Simulation summary

formula; symmetry; case; theory; remark; result
Ag4Cl3Br; #121; Cl-site Se (SeCl) (site 2 of 2), substituted fraction x = 1/12; HSE; doubtful: the k-mesh, or the interpolation on it, may be too coarse; substitutional energy 2.05 eV
YSc5N6; #123; neutral Sc monovacancy (VSc) (site 2 of 3), calculated in a cell of 48 atoms; GGA-PBEsol; -; calculated energy gap between occupied and unoccupied states 0.000 eV